Calculated properties

* step Rh(CH₂CHCH₂)* + H* ⟶ CH₃CHCH₂* + Rh* on the Rh(211) slab: RPBE//rev-vdW-DF2 E_a relative to separately adsorbed reactants 0.55 eV
* reaction Mo(C6H6)2* + O* → Mo(cyclo[CCHCHCHCHCH])(C6H6)* + OH* on Mo(110) precovered with 9.1 O per nm², slab area 1.75 × 10⁻¹⁴ cm² per cell: RPBE//rev-vdW-DF2 (remark: the barrier may be far too high, as the path may not begin at the reactant's lowest pose) E_a relative to separately adsorbed reactants 1.78 eV
* reaction Ru(cod)(CO)3* + O* → Ru(cod)(CO)2* + CO2* on Ru(0001), cod: 1,5-cyclooctadiene: r2SCAN+rVV10//rev-vdW-DF2 (remark: the same calculation in rev-vdW-DF2 missed its lab check; a ligand is bound by another atom than usual; only an estimate, as no saddle converged) E_a relative to separately adsorbed reactants 2.09 eV
* Ta(NH)Cl_ad + H_ad → Ta(NH)_ad + HCl_ad on TaN(101̄1) (ε phase, N-terminated): optB88-vdW//rev-vdW-DF2 (remark: the same calculation in rev-vdW-DF2 missed its lab check; freeing the products takes more than this barrier; probably too high; only an estimate, as no saddle converged; a reactant or product has no intact minimum) E_a relative to separately adsorbed reactants 3.08 eV
* reaction H2O* + O* → 2 OH* on Sc/Si-terminated ScSi(010) (axes c < a < b): r2SCAN+rVV10//rev-vdW-DF2 (remark: the same calculation in rev-vdW-DF2 missed its lab check; the program warned about an electronic state; a lower minimum lies just before the saddle; the top lies below the separated reactants or products) E_a relative to separately adsorbed reactants -0.24 eV
* reaction Ni(tmeda)Cl2* + Si* → Ni(tmeda)Cl* + SiCl* on Ni/Si-terminated NiSi(111), tmeda: tetramethylethylenediamine: optB88-vdW//rev-vdW-DF2 (remark: the same calculation in rev-vdW-DF2 missed its lab check; the surface itself rearranges; a much lower path may exist; only an estimate, as no saddle converged; further bonds break past the saddle) E_a relative to separately adsorbed reactants 1.47 eV
* reaction Ir(acac)(CO)2* + O* → Ir(CO)2* + CH3C(O)2CHC(CH3)O* on Ir(111), acac: acetylacetonate: optB88-vdW//rev-vdW-DF2 (remark: the same calculation in rev-vdW-DF2 missed its lab check; the path may rise further; only an estimate, as no saddle converged) E_a relative to separately adsorbed reactants 1.96 eV
* reaction CH₃N(CH₃)CH₂C(CH₂)O* + O* → CH₃N(CH₂)CH₂C(CH₂)O* + OH* on the Cu(111) surface: RPBE//rev-vdW-DF2 E_a relative to separately adsorbed reactants 1.27 eV